DFT results

r²SCAN gives Na4 O8 S1 Se1 (F222) a heat of formation of -1.73 eV/atom.